Simulation summary

According to HSE06 on r2SCAN geometries, an H atom (neighbours Ga at 1.58 Å (which has 3 O); nearest O at 2.69 and 2.72 Å) at an O vacancy holding one H (charge 0; as H on metal; the missing O was bonded to 3 In and 1 Ga; nearest metals Ga at 2.2 Å, In at 2.4 Å, In at 2.5 Å, In at 2.6 Å and Zn at 3.1 Å) in a-InGaZnO (In:Ga:Zn = 1:2:1) (remark: not checked against measurements; a learned potential made the glass; it may ionize in a larger cell; this form is never the stable one in HSE06) has an isotropic ¹H hyperfine coupling of 15.3 MHz, a principal ¹H hyperfine value (smallest in size) of 12.3 MHz, a principal ¹H hyperfine value (middle in size) of 12.9 MHz and a principal ¹H hyperfine value (largest in size) of 20.7 MHz. At the RPBE level, Al(111) under 1.5% of biaxial tension shows a work function of 3.89 eV. At the transition-state theory on optB88-vdW//r2SCAN+rVV10 level, the reaction O-H* + Ru(tmm)(CO)3 → O-Ru(CO)3(tmm·H)* (Ru(tmm)(CO)3 = tricarbonyl(trimethylenemethane)ruthenium) at a full inhibitor layer of 1,3-dimethylimidazol-2-ylidene (bound by IMe + H* → C5H9N2*; 0.7 per nm²) on methylated amorphous SiO2 (a model of SiOCH), with 2.8 Si-CH3 and 1.4 OH per nm² (1.45 nm² cell, gas at 10 Pa) (remark: not checked against measurements; from a constrained structure, not a true saddle; one patch of a glass that a learned potential made; the product can fall back, so it assumes a further step that takes 1 s; the slab may have a lower form; the true top may be higher; with estimated vibrations) shows a log10 of the net rate per site in s⁻¹, ignoring competing reactions (150 °C) of -7.3, a log10 of the net rate per site in s⁻¹, ignoring competing reactions (250 °C) of -8.6 and a log10 of the net rate per site in s⁻¹, ignoring competing reactions (350 °C) of -9.4. According to ωB97M-V//ωB97X-D3(BJ), the gas-phase dissociative electron attachment e⁻ + PCl2(OiPr) → PCl(OiPr)⁻ + Cl (remark: not checked against measurements) has a thermochemical threshold energy at 0 K of 2.53 eV.